With r2SCAN meta-GGA, we obtain for monoclinic Sr4AsSbBr2 (space group P2/m) a lattice constant a of 7.903 Å, a lattice constant b of 4.672 Å, a lattice constant c of 8.114 Å, a density of 4.172 g/cm³, a mean distance to the nearest neighbour of 3.188 Å and a β of the conventional cell of 110.1 °.
Calculations on K2YBiS4 (space group P2/m) with HSE06 hybrid DFT yield a lattice constant a of 7.098 Å, a lattice constant b of 4.076 Å, a lattice constant c of 7.712 Å, a density of 3.939 g/cm³, a mean distance to the nearest neighbour of 2.885 Å and a β of the conventional cell of 107.7 °.
Calculations on orthorhombic TiTaWMo (space group Cmm2) with r2SCAN meta-GGA yield a lattice constant a of 3.214 Å, a lattice constant b of 4.584 Å, a lattice constant c of 8.872 Å, a density of 12.92 g/cm³ and a mean distance to the nearest neighbour of 2.717 Å.
With HSE06 hybrid DFT, we obtain for CdInAsS (space group R3m) a lattice constant a of 4.254 Å, a lattice constant c of 20.75 Å, a density of 5.120 g/cm³ and a mean distance to the nearest neighbour of 2.572 Å.
With r2SCAN meta-GGA, we obtain for trigonal Ti3V3C2N4 (space group P3m1) a lattice constant a of 2.961 Å, a lattice constant c of 14.53 Å, a density of 5.669 g/cm³ and a mean distance to the nearest neighbour of 2.076 Å.
With r2SCAN meta-GGA, we obtain for tetragonal Ba2SrSnO (space group P4/mmm) a lattice constant a of 5.430 Å, a lattice constant c of 5.258 Å, a density of 5.324 g/cm³ and a mean distance to the nearest neighbour of 2.893 Å.
When Sb2AsS2 (pääkkönenite, C2/m) at ambient pressure is measured, the density is 5.21 g/cm³ (calculated from X-ray cell). With r2SCAN+D3(BJ), we obtain for monoclinic Sb2AsS2 (space group C2/m) (at p = 2 GPa) a lattice constant a of 10.63 Å, a lattice constant b of 3.926 Å, a lattice constant c of 12.18 Å, a density of 5.488 g/cm³, a mean distance to the nearest neighbour of 2.458 Å and a shortest distance from S to its first shell of neighbours of 2.435 Å.
In the lab, PtHgF6 (R-3) shows a = 5.13, c = 14.81 Å (LiSbF6 type, powder) and a density of 7.55 g/cm³ (LiSbF6 type, powder). With r2SCAN meta-GGA, we obtain for rhombohedral PtHgF6 (space group R-3) a lattice constant a of 5.127 Å, a lattice constant c of 14.90 Å, a density of 7.485 g/cm³ and a mean distance to the nearest neighbour of 1.989 Å.
With r2SCAN meta-GGA, we obtain for CdZnPb2Sb4 (space group I-4) a lattice constant a of 6.507 Å, a lattice constant c of 13.14 Å, a density of 6.441 g/cm³ and a mean distance to the nearest neighbour of 2.743 Å.
Experimentally, unstrained ZnSe (F-43m) has a density of 5.33 g/cm³. Experimentally, unstrained ZnSe (sphalerite, F-43m) has a = 5.668 Å (298 K). Calculations on ZnSe (zinc selenide) (uniaxially strained by +3% along [111]) with r2SCAN meta-GGA yield a lattice constant a of 5.697 Å, a density of 5.190 g/cm³, a mean distance to the nearest neighbour of 2.459 Å, a shortest distance from Zn to its first shell of neighbours of 2.459 Å, a longest distance from Zn to its first shell of neighbours of 2.491 Å and a mean transverse strain of -0.667 %.
Calculations on NaLuO2 (space group P63/mmc) (-2% uniaxial strain along [1-100]) with r2SCAN meta-GGA yield a lattice constant a of 3.262 Å, a lattice constant c of 11.21 Å, a density of 7.306 g/cm³, a mean distance to the nearest neighbour of 2.279 Å, a shortest distance from O to its first shell of neighbours of 2.215 Å and a longest distance from O to its first shell of neighbours of 2.516 Å.
With r2SCAN meta-GGA, we obtain for orthorhombic B4P2AsSb (space group Amm2) (at p = 5 GPa) a lattice constant a of 3.333 Å, a lattice constant b of 6.679 Å, a lattice constant c of 9.500 Å, a density of 4.740 g/cm³, a mean distance to the nearest neighbour of 2.002 Å and a shortest distance from Sb to its first shell of neighbours of 2.152 Å.
Calculations on Ga7P3As4 (space group R3m) with r2SCAN meta-GGA yield a lattice constant a of 3.941 Å, a lattice constant c of 67.60 Å, a density of 4.825 g/cm³ and a mean distance to the nearest neighbour of 2.398 Å.
Calculations on Sn3Te (space group P4/mmm) with r2SCAN meta-GGA yield a lattice constant a of 4.380 Å, a lattice constant c of 6.261 Å, a density of 6.688 g/cm³ and a mean distance to the nearest neighbour of 3.097 Å.
Calculations on tetragonal NaLiRaSnSe4 (space group I-4) (uniaxially strained by +2.4% along [001]) with r2SCAN meta-GGA yield a lattice constant a of 7.350 Å, a lattice constant c of 8.849 Å, a density of 4.797 g/cm³, a mean distance to the nearest neighbour of 2.707 Å, a shortest distance from Sn to its first shell of neighbours of 2.537 Å and a longest distance from Sn to its first shell of neighbours of 2.537 Å.
Calculations on orthorhombic SrPtSi3 (space group Fmm2) with r2SCAN meta-GGA yield a lattice constant a of 6.118 Å, a lattice constant b of 6.107 Å, a lattice constant c of 9.901 Å, a density of 6.589 g/cm³, a mean distance to the nearest neighbour of 2.594 Å and a mean distance from Si to its 4 nearest neighbours of 2.512 Å.